Crystal  System  Theory  Remark  E<sub>CBM</sub> - E(-/+) [eV]
fluorine substituting for oxygen in amorphous indium zinc oxide with In:Zn = 2:1  4-fold O site, pre-defect distances 1.89/1.98 Å to Zn and 2.15/2.18 Å to In  HISS  a learned potential made the glass; not checked against measurements; one site in one model; one of its charges may have a lower form; includes a lasting rearrangement of the glass  -1.11
F_O defect in a-In-Ga-Zn-O with a cation ratio of In:Ga:Zn = 2:1:2  4-fold O site, pre-defect distances 2.00/2.10 Å to Zn and 2.15/2.18 Å to In  HISS  a learned potential made the glass; not checked against measurements; one site in one model; includes a lasting rearrangement of the glass  -1.14